| formula | symmetry | case | method | remark | result | experimental value |
|---|---|---|---|---|---|---|
| orthorhombic Ca1 Fe1 O1 S1 | Cmcm, orthorhombic | - | GGA-PBE | - | calculated density 3.698 g/cc; nearest-neighbor distance averaged over all atoms 2.204 angstrom; lattice constant a 3.703 angstrom; c 5.782 angstrom; average distance from the Fe site to its 2 nearest neighbors 1.941 angstrom | - |
| trigonal N2 Sc1 Y1 | P3m1, trigonal | - | GGA-PBE | - | calculated density 5.122 g/cc; nearest-neighbor distance averaged over all atoms 2.344 angstrom; lattice constant a 3.337 angstrom; c 16.33 angstrom; average distance from the Y site to its 6 nearest neighbors 2.404 angstrom | - |
| orthorhombic Hf1 Si4 Ta1 V2 | Pmmm, orthorhombic | - | GGA-PBE | - | calculated density 7.969 g/cc; nearest-neighbor distance averaged over all atoms 2.574 angstrom; lattice constant a 3.517 angstrom; lattice parameter b 4.484 angstrom; c 7.580 angstrom; average distance from the V site to its 12 nearest neighbors 2.790 angstrom | - |
| Ni | Im-3m | - | GGA-PBEsol | - | calculated density 9.307 g/cc; nearest-neighbor distance averaged over all atoms 2.387 angstrom; lattice constant a 2.756 angstrom; average distance from the Ni site to its 8 nearest neighbors 2.387 angstrom | Ni (Fm-3m): density 8.91 g/cm³ (300 K, bulk); Ni (bcc, Im-3m): a = 2.82 Å (film, for GaAs(001), epitaxial on GaAs(001), grown at 170 K) |
| tetragonal Mg2 S1 Se1 | P-4m2, tetragonal | - | r²SCAN | - | calculated density 2.725 g/cc; nearest-neighbor distance averaged over all atoms 2.488 angstrom; lattice constant a 4.100 angstrom; c 5.787 angstrom; average distance from the Mg site to its 4 nearest neighbors 2.510 angstrom | - |
| HfTaTi2Si4 | Pmmm | - | GGA-PBEsol | - | calculated density 7.744 g/cc; nearest-neighbor distance averaged over all atoms 2.609 angstrom; lattice constant a 3.632 angstrom; lattice parameter b 4.430 angstrom; c 7.564 angstrom; average distance from the Hf site to its 12 nearest neighbors 2.815 angstrom | - |
| tetragonal Ba1 O6 Pb1 Ti2 | P4/mmm, tetragonal | - | GGA-PBEsol | - | calculated density 7.242 g/cc; nearest-neighbor distance averaged over all atoms 2.130 angstrom; lattice constant a 3.949 angstrom; c 7.886 angstrom; average distance from the Ti site to its 6 nearest neighbors 1.973 angstrom | - |
| rhombohedral La2 O6 Pt1 Sn1 | R-3, rhombohedral | - | GGA-PBEsol | - | calculated density 8.401 g/cc; nearest-neighbor distance averaged over all atoms 2.151 angstrom; lattice constant a 5.941 angstrom; c 13.34 angstrom; average distance from the Sn site to its 6 nearest neighbors 2.086 angstrom | - |
| cubic nickel cobalt sulfide (NiCo2S4) | Fd-3m, cubic | -2.4% (110) biaxial strain | GGA-PBEsol | - | calculated density 5.350 g/cc; nearest-neighbor distance averaged over all atoms 2.138 angstrom; distance from sulfur to the closest atom in its first coordination shell 2.115 angstrom; longest S bond length in the first coordination shell 2.218 angstrom; lattice strain perpendicular to the (110) planes 2.161 % | - |
| trigonal Hf3 S8 Zr1 | P-3m1, trigonal | - | rVV10 | - | calculated density 5.361 g/cc; nearest-neighbor distance averaged over all atoms 2.574 angstrom; lattice constant a 3.677 angstrom; c 23.37 angstrom; average distance from the Zr site to its 6 nearest neighbors 2.583 angstrom | - |
| Pb2SSe | R-3m | - | GGA-PBEsol | - | calculated density 8.091 g/cc; nearest-neighbor distance averaged over all atoms 2.979 angstrom; lattice constant a 4.241 angstrom; c 20.77 angstrom; shortest Pb nearest-neighbor distance 2.960 angstrom | - |
| rhombohedral As1 Ga1 In1 Sb1 | R3m, rhombohedral | - | GGA-PBEsol | - | calculated density 5.541 g/cc; nearest-neighbor distance averaged over all atoms 2.608 angstrom; lattice constant a 4.306 angstrom; c 21.34 angstrom; average distance from the Sb site to its 4 nearest neighbors 2.716 angstrom | - |
| tetragonal Cu1 Ni4 Sn5 | P4/m, tetragonal | - | r²SCAN | - | calculated density 8.952 g/cc; nearest-neighbor distance averaged over all atoms 2.695 angstrom; lattice constant a 7.227 angstrom; c 3.167 angstrom; mean radius of the first coordination shell around the tin site 2.946 angstrom | - |
| L12 AuAg3 | Pm-3m, cubic | - | GGA-PBE | - | calculated density 12.14 g/cc; nearest-neighbor distance averaged over all atoms 2.930 angstrom; lattice constant a 4.144 angstrom; average distance from the Au site to its 12 nearest neighbors 2.930 angstrom | - |
| tetragonal As1 N1 O2 Sr1 | P4/mmm, tetragonal | - | GGA-PBEsol | - | calculated density 6.040 g/cc; nearest-neighbor distance averaged over all atoms 2.071 angstrom; lattice constant a 3.921 angstrom; c 3.729 angstrom; average distance from the As site to its 6 nearest neighbors 1.929 angstrom | - |
| monoclinic Ag3 Cu3 In2 | Pm, monoclinic | - | GGA-PBE | - | calculated density 9.221 g/cc; nearest-neighbor distance averaged over all atoms 2.740 angstrom; lattice constant a 5.097 angstrom; lattice parameter b 4.607 angstrom; c 5.715 angstrom; lattice angle β of the conventional cell 93.25 deg | - |
| rhombohedral Pb1 Sn1 Te2 | R-3m, rhombohedral | - | GGA-PBEsol | - | calculated density 7.479 g/cc; nearest-neighbor distance averaged over all atoms 3.166 angstrom; lattice constant a 4.499 angstrom; c 22.08 angstrom; average distance from the Pb site to its 6 nearest neighbors 3.219 angstrom | - |
| tetragonal hafnium titanate (HfTiO4) | I41/a, tetragonal | - | GGA-PBEsol | - | calculated density 7.705 g/cc; nearest-neighbor distance averaged over all atoms 1.893 angstrom; lattice constant a 4.924 angstrom; c 10.32 angstrom; shortest Ti nearest-neighbor distance 1.847 angstrom | HfTiO4 (Pbcn): density 7.21 g/cm³ |
| trigonal Cr1 N2 Zr1 | P-3m1, trigonal | - | GGA-PBEsol | not the ground state | calculated density 6.846 g/cc; nearest-neighbor distance averaged over all atoms 2.142 angstrom; lattice constant a 3.006 angstrom; c 5.306 angstrom; average distance from the Cr site to its 6 nearest neighbors 2.095 angstrom | - |
| rhombohedral As1 Fe1 Mn1 O6 Sr1 | R3, rhombohedral | - | GGA-PBE | not the ground state | calculated density 4.984 g/cc; nearest-neighbor distance averaged over all atoms 1.951 angstrom; lattice constant a 5.542 angstrom; c 13.88 angstrom; average distance from the As site to its 6 nearest neighbors 2.305 angstrom | - |
| trigonal S3 Ta1 Te1 W1 | P3m1, trigonal | - | PBE+D3(BJ) | - | calculated density 8.501 g/cc; nearest-neighbor distance averaged over all atoms 2.502 angstrom; lattice constant a 3.225 angstrom; c 12.76 angstrom; average distance from the W site to its 6 nearest neighbors 2.423 angstrom | - |
| cubic Al3 N4 Sc1 | Pm-3m, cubic | +3% strain applied along the [110] axis | GGA-PBEsol | - | calculated density 4.032 g/cc; nearest-neighbor distance averaged over all atoms 2.072 angstrom; distance from aluminum to the closest atom in its first coordination shell 2.072 angstrom; longest Al bond length in the first coordination shell 2.127 angstrom; ⟨ε⊥⟩ -0.475 % | - |
| Ta2C | P-31m | - | GGA-PBE | - | calculated density 14.82 g/cc; nearest-neighbor distance averaged over all atoms 2.187 angstrom; lattice constant a 5.423 angstrom; c 4.933 angstrom; average distance from the Ta site to its 3 nearest neighbors 2.190 angstrom | Ta2C (phase not stated): density 15.1 g/cm³ (298 K, specific gravity relative to water) |
| rhombohedral Ni1 Si4 Zr1 | R-3m, rhombohedral | - | GGA-PBEsol | - | calculated density 4.710 g/cc; nearest-neighbor distance averaged over all atoms 2.372 angstrom; lattice constant a 3.676 angstrom; c 23.70 angstrom; average distance from the Zr site to its 8 nearest neighbors 2.761 angstrom | - |
| cubic F3 Li1 Mn1 | Pm-3m, cubic | - | GGA-PBEsol | - | calculated density 2.888 g/cc; nearest-neighbor distance averaged over all atoms 2.214 angstrom; lattice constant a 4.089 angstrom; average distance from the Li site to its 12 nearest neighbors 2.891 angstrom | - |
| tetragonal C2 Cr2 Ti1 V1 | P4mm, tetragonal | - | GGA-PBEsol | - | calculated density 6.162 g/cc; nearest-neighbor distance averaged over all atoms 1.952 angstrom; lattice constant a 2.963 angstrom; c 6.963 angstrom; average distance from the V site to its 5 nearest neighbors 2.079 angstrom | - |
| monoclinic Pd1 Pt1 Se4 | P21/c, monoclinic | - | rev-vdW-DF2 | - | calculated density 7.668 g/cc; nearest-neighbor distance averaged over all atoms 2.447 angstrom; lattice constant a 7.808 angstrom; lattice parameter b 5.785 angstrom; c 5.921 angstrom; lattice angle β of the conventional cell 91.13 deg | - |
| trigonal Hg1 Mn1 S2 | P3m1, trigonal | - | GGA-PBEsol | not the ground state | calculated density 5.728 g/cc; nearest-neighbor distance averaged over all atoms 2.417 angstrom; lattice constant a 4.041 angstrom; c 6.554 angstrom; average distance from the Mn site to its 4 nearest neighbors 2.408 angstrom | - |
| Al2TaNbO8 | I-4 | - | GGA-PBE | - | calculated density 6.404 g/cc; nearest-neighbor distance averaged over all atoms 1.833 angstrom; lattice constant a 4.796 angstrom; c 10.28 angstrom; average distance from the Al site to its 8 nearest neighbors 2.230 angstrom | - |
| trigonal Al2 As1 B2 N3 | P3m1, trigonal | - | GGA-PBEsol | - | calculated density 3.890 g/cc; nearest-neighbor distance averaged over all atoms 1.716 angstrom; lattice constant a 3.079 angstrom; c 10.01 angstrom; average distance from the As site to its 3 nearest neighbors 1.984 angstrom | - |
| tetragonal Ba3 Ni1 O1 P2 | P4/mmm, tetragonal | - | GGA-PBE | - | calculated density 4.376 g/cc; nearest-neighbor distance averaged over all atoms 2.520 angstrom; lattice constant a 4.479 angstrom; c 10.38 angstrom; average distance from the Ni site to its 2 nearest neighbors 2.097 angstrom | - |
| tetragonal S4 Ti1 Zr1 | I-4m2, tetragonal | - | GGA-PBEsol | - | calculated density 3.507 g/cc; nearest-neighbor distance averaged over all atoms 2.425 angstrom; lattice constant a 4.932 angstrom; c 10.41 angstrom; average distance from the S site to its 3 nearest neighbors 2.465 angstrom | - |